DFT results

La$_{2}$IrPtZn$_{4}$ [Amm2, no. 38] | r2SCAN | Pt 5d orbital occupancy per atom: 9.1 | band center ε_5d − E$_{F}$ of occupied Pt states: -3.61 eV | Zn 3d orbital occupancy per atom: 10 | band center ε_3d − E$_{F}$ of occupied Zn states: -7.24 eV
ZrTiCSe [P6$_{3}$mc, no. 186] | r2SCAN | imaginary part of the interband dielectric function at 0.5 eV: 47 | imaginary part of the interband dielectric function at 0.75 eV: 41 | imaginary part of the interband dielectric function at 1 eV: 35 | imaginary part of the interband dielectric function at 1.25 eV: 28 | imaginary part of the interband dielectric function at 1.5 eV: 18 | imaginary part of the interband dielectric function at 2 eV: 9.8
strontium selenite [P2$_{1}$/m, no. 11] | r2SCAN | effective mass of electrons: 1.70 mₑ
TlMnPaO6 [P312] | HSE06 | calculated minimum direct band gap: 3.46 eV | calculated band gap with SOC: 3.18 eV
C$_{6}$H$_{14}$O$_{6}$ [P2$_{1}$, no. 4] | r2SCAN+rVV10 shifted to the HSE06 gap | refractive index n along [010] at λ = 589 nm: 1.57 | refractive index n at 4° from [100] (λ = 589 nm): 1.58 | n (λ = 589 nm, E nearly ⊥ ab): 1.60
BaAuZnGe2 [I-4m2] | r2SCAN | real relative permittivity (n² − k²) at 633 nm: 5.1 | imaginary part of the dielectric function at 633 nm: 16
rubidium disulfide [Immm, no. 71] | HSE06 | calculated minimum direct band gap: 2.96 eV | calculated band gap with SOC: 2.75 eV
RbKHgO [Imm2, no. 44] | r2SCAN+rVV10 | hole mass along the a-axis: 0.53 mₑ | hole effective mass along the b axis: 1.9 mₑ
YPd$_{7}$Si$_{2}$ [I4/mmm, no. 139] | r2SCAN | product of resistivity and electron mean free path along the least favourable axis: 21.5 ×10⁻¹⁶ Ω m²
KSnP [R3m, no. 160] | r2SCAN+rVV10 shifted to the HSE06 gap | long-wavelength limit of the optical refractive index n$_{∞}$: 2.86 | electronic contribution to the dielectric constant: 8.21 | refractive index at a wavelength of 589 nm: 3.46 | birefringence in the long-wavelength limit: 0.360 | double refraction for 589 nm light: 0.540 | direct absorption onset at α = 1 μm⁻¹: 1.83 eV
NiPdGa [Pnma, no. 62] | r2SCAN | imaginary part of the interband dielectric function at 3 eV: 11 | imaginary part of the interband dielectric function at 5 eV: 7.1
Sr3CaTc2N6 [P-3m1] | r2SCAN | ΔE$_{f}$: -0.8 eV/atom
PbMn2SnO8 [Cmmm] | r2SCAN+U | magnetization M: 0.0 μ_B/atom
CeMnI$_{6}$ [P$\bar{3}$1m, no. 162] | r2SCAN+U+rVV10 | Mn-projected spin moment magnitude from a calculation with spin-orbit coupling: 4.59 μB | total m$_{s}$ (with SOC): 5.00 μB per formula unit
Ca3Ag2Ga7 [R-3m] | r2SCAN | ΔE$_{f}$: -0.4 eV/atom
Ag2GaCrO4 [P-3m1] | r2SCAN+U shifted to the HSE06 gap | ordinary index n$_{o}$ at 589 nm (E ⊥ c): 2.50 | refractive index for 589 nm light polarised parallel to the c-axis: 2.42